Computed values

crystal	symmetry	case	functional	remark	result
BiFe0.625Al0.375O3	R3c	random alloy	r2SCAN+U	-	mixing energy 12.5 meV/atom; interaction parameter 0.266 eV per shared site; density 8.33 g/cm³; volume above Vegard's law 0.5 %
pyrochlore Lu₂Ti₂O₇	-	-	r2SCAN	-	nearest neighbours (Ti–O) 1.95 Å; nearest neighbours (Lu–O) 2.16 Å
K₆Si₂O₇	P2₁/c	As_Si center	r2SCAN with HSE06 band edges	-	transition level above valence band (+1/-1) 3.32 eV; transition level below conduction band (+1/-1) 1.93 eV
Ba₂CaPd₃O₆	Fmmm	Vac_Ba center, site 8h at 0 0.23 0, in the growth that favours it most	r2SCAN with HSE06 band edges	further charges may be stable	formation energy with Fermi level in mid gap 1.10 eV
HoV6Sn6	P6/mmm	(10-10) surface, ending in 2 Sn over 4 V and, on the other side, ending in HoV2Sn2 over 2 Sn	r2SCAN	-	mean surface energy 1.61 J/m²; mean tensile surface stress averaged over directions 0.6 N/m
GeV₄Se₈(101) slab	I4̄m2	terminated by V over 2 Se and, on the other side, terminated by Ge over 4 Se	r2SCAN	-	mean surface energy 0.60 J/m²; mean tensile surface stress averaged over directions 0.6 N/m
Re₂Se₃S	P1̄	-	r2SCAN+rVV10	-	exfoliation energy 21.2 meV/Å²; exfoliation energy 68 meV/atom; layer ionisation energy 5.58 eV
BiInSe	Pnma	neutral In vacancy, In-rich	r2SCAN+rVV10	ends as Bi on In's site beside a vacancy of Bi	formation energy 2.44 eV